Computed values

Calculations on trigonal NbNa2Se3 (P-31m, No. 162) with r²SCAN+rVV10 yield a formation energy per atom of -1.10 eV atom⁻¹.
Calculations on MgAlGeN3 (R3m) with r2SCAN yield a formation energy per atom of -0.83 eV atom⁻¹.
With r2SCAN, we obtain for hexagonal Cu3TiSi3 (P6/mmm, No. 191) a magnetic moment per atom of 0.00 μB/atom.
With r2SCAN, we obtain for orthorhombic Mo3Ga2N6 (Cmcm, No. 63) a formation energy per atom of -0.47 eV atom⁻¹.
With r²SCAN+U, we obtain for cubic Cr2LiO4 (Fd-3m, No. 227) a B_0 of 123 GPa.
With r2SCAN, we obtain for the (100) surface plane of monoclinic alumina (P2/m, No. 10) (remark: may be polar) an E_surf of 1.76 J m-2. Measurements on Al2O3 (phase not stated) find a mean surface energy of 0.905 J/m² (polycrystal).
Calculations on L10 PtV with r2SCAN yield a magnetic moment per atom of 0.00 μB/atom.
With r2SCAN, we obtain for monoclinic Ga7B3 (C2/m, No. 12) a volume of 16.7 Å^3/atom.
Calculations on tetragonal Ca3Li3NaB21AsF (P4/mmm, No. 123) with r²SCAN+rVV10 yield a magnetic moment per atom of 0.00 μB/atom.
With r²SCANh, we obtain for rhombohedral RhAuO2 (R-3m, No. 166) a magnetic moment per atom of 0.00 μB/atom.
With PBEsol+DMFT at 600 K, we obtain for rhombohedral RuYSr3O6 (R-3c, No. 167) (double counting: following, bands: pbesol, kelvin: 600) a DMFT magnetic-ion character of the band-edge states (lesser of the two edge values, 0 if there is no gap or a broad band defines it) of 74 %.
With r²SCAN+rVV10, we obtain for monoclinic AlSiNSeF2 (Pm, No. 6) a decomposition energy (negative if stable) of 102 meV per atom and an E_coh of 5.20 eV atom⁻¹.
With r2SCAN, we obtain for orthorhombic Ag3Ge2 (Pmma, No. 51) a formation energy per atom of 0.04 eV atom⁻¹.
With r²SCAN, at 300 K with vibrations, we obtain for cubic InLu3C (Pm-3m, No. 221) a phonon-corrected volume V at 300 K from the r2SCAN meta-GGA of 21.69 Å^3/atom.
Calculations on NiTi2NbN5 (P21) with r2SCAN yield a ρ of 5.90 g/cm^3, a decomposition energy (negative if stable) of 160 meV per atom and an E_coh of 5.98 eV atom⁻¹.
Calculations on monoclinic YLaCaPo4 (Cm, No. 8) with r²SCAN+rVV10 yield a magnetic moment per atom of 0.00 μB/atom.